DFT results

## phosphonium bromide (space group P4/nmm, #129), two-dimensional (2D) nanosheet, layer count 2
HISS results
ionisation energy: 8.2 eV

## MgCe$_6$Sn (space group P4/mmm, #123)
PET-OMat-S (machine-learned potential) results
C$_{44}$: 34.46 GPa
maximum phonon frequency at Γ (simulation cell): 201.0 cm^-1
Poisson's ratio ν$_H$ in the Hill approximation: 0.194
longitudinal acoustic velocity (polycrystalline average): 3.122 km s⁻¹
polycrystalline shear wave velocity: 1.925 km s⁻¹
Debye characteristic temperature from elastic data: 208.6 K